Calculated properties

crystal  space group  system  functional  remark  result
the 180° domain wall on (100) in polar orthorhombic (Pca21) ZrO2  -  with the tetragonal pattern reversed and the polar layers in register, strained across the polar axis by 0% along a and -1.5% along b  r2SCAN+rVV10  not checked against measurements  σDW 195.5 mJ/m²; collective domain-wall motion barrier (one step, O crossing the cation plane) 28.6 mJ/m²; field that removes the barrier for the whole wall to move at 0 K (with oxygen crossing the cation plane) 2.9 MV/cm; ΔP across the domain wall (oxygen crossing the cation plane) 130.5 μC cm⁻²; expansion perpendicular to the domain wall -5 pm
Al2Sc  Fd-3m  interstitial C (C(i))  RPBE  not checked against measurements  E_f − E_f,min for C sites, Al-rich limit bounded by zero native defect formation energy 0.00 eV; E_f − E_f,min for C sites, Sc-rich limit bounded by zero native defect formation energy 0.00 eV; defect formation energy relative to the lowest-energy C site, with chemical potentials halfway between their extremes 0.00 eV
Mo  Im-3m  -  r2SCAN (VASP)  not checked against measurements  ρλ at constant λ 6.31 ×10⁻¹⁶ Ω m²
α-cristobalite SiO2(101) with 4.9 single silanols per nm²  -  C atom (in a molecule with no bond to the surface; bonded to 2 C; one of 2 alike) of intact adsorbed 3-hexyne, coverage 0.61 per nm²  r2SCAN on r2SCAN+rVV10 geometries  -  ground-state Bader charge of C -0.66 e; Bader charge of C with the core hole (hole charge included) -1.30 e; adsorbate's uptake of Bader electrons in response to core ionisation (overstates the charge transfer) 0.07
RuSiY  Pnma  r²SCAN geometry, b < a < c setting  r2SCAN with spin–orbit coupling + Boltzmann transport with a constant mean free path  not checked against measurements  three-axis-averaged transverse orbital Δρ/ρ(0) at Bℓ = 100 T nm (ℓ the mean free path) 1.8 %; three-axis-averaged transverse orbital Δρ/ρ(0) at Bℓ = 1000 T nm (ℓ the mean free path) 50 %; orbital Δρ/ρ (B ∥ I, three-axis average, Bℓ = 100 T nm) 0.56 %; orbital Δρ/ρ (B ∥ I, three-axis average, Bℓ = 1000 T nm) 12 %
aqueous conversion of [Zn(CH4N2S)(H2O)5]²⁺ (octahedral, singlet, ligand bound by 1 S) to [Zn(CH4N2S)(H2O)4]²⁺ (trigonal bipyramidal, singlet, ligand bound by 1 S)  -  balanced by liquid water; ligand, in any protonation state: thiourea  ωB97M-V/SMD//B3LYP-D4 with 12 explicit outer waters and a learned potential's vibrations  not checked against measurements; unsure by about 10 kJ/mol  standard Gibbs energy change at 25 °C 12.0 kJ mol⁻¹
gas-phase reaction AlBr3(C2H4) → AlBr3 + C2H4  -  -  a collision-limit estimate on CCSD(T)//PBE0-D3(BJ)  not checked against measurements  upper limit of log10 k∞ (k∞ in s⁻¹) at 200 °C 11.9; upper limit of log10 k∞ (k∞ in s⁻¹) at 300 °C 12.8
gas-phase ion-pair formation e⁻ + AlMe2(OAc) → AlMe2⁺ + OAc⁻ + e⁻  -  -  PBE0-D3(BJ)//ωB97X-D3(BJ)  not checked against measurements  0 K thermochemical limit for the reaction 8.90 eV